Ca3ZnSn2 [P4/mmm] / optB86b-vdW / density of states within about 0.2 eV of the Fermi level 0.433 states/eV per atom
Au3Ti [Fmmm, orthorhombic] / HSE06 / calculated band gap 0.00 eV
Ag2CdSnSTe3 [Cm], -3% uniaxial strain along [010] / r2SCAN (remark: without LO-TO splitting) / top optical phonon 295 cm⁻¹
As2Se3 [C2/m, monoclinic], -1.5% strain applied along the [010] axis / HSE06+D3(BJ) / calculated band gap 0.93 eV [measured: unstrained As2Se3 (amorphous): optical gap = 1.76 eV (298 K, Tauc gap)]
SnCdPbS3 [P3m1, trigonal], (0001) in-plane biaxial strain of +1.5%, no out-of-plane cell relaxation / HISS / calculated band gap 1.24 eV
TiAg3F7 [Cm, monoclinic] / PBEsol (remark: without LO-TO splitting) / top optical phonon 543 cm⁻¹
Rh3Cd2Sb [P-3m1], on the lattice of Rh3Zn2Sb / r2SCAN (remark: without LO-TO splitting) / top optical phonon 253 cm⁻¹
TaHf2C2N [I4mm, tetragonal] / HISS+SOC / calculated band gap 0.00 eV
Rh [P63/mmc, hexagonal] / r2SCAN / mean Fermi velocity 4.302 10⁵ m/s
GaFe5 [Cmmm, orthorhombic] / r2SCAN / volume 12.1 Å³ per atom
SnZn2AuCa [I4mm, tetragonal] / HSE12s / density of states within about 0.2 eV of the Fermi level 0.367 states/eV per atom
Hf2ZrGa3 [Cmmm] / PBEsol / volume 17.8 Å³ per atom
Rb2CsAsF6 [R3, rhombohedral] / PBEsol (remark: without LO-TO splitting) / top optical phonon 466 cm⁻¹
VMoTa2S8 [Pmm2, orthorhombic] / rVV10 / density of states within about 0.4 eV of the Fermi level 0.450 states/eV per atom / spin polarisation near the Fermi level -11.51 % / shear modulus (Hill average) 27.82 GPa / Young's modulus (Hill average) 70.97 GPa / largest spin moment on one atom 1.094 μB / Poisson's ratio (Hill average) 0.275
InB3N3P [R3m] / evGW@r2SCAN / calculated smallest direct gap 1.496 eV
Rb3As [Fm-3m] / PBEsol / lowest optical phonon at the zone centre (negative if imaginary) 48.91 cm⁻¹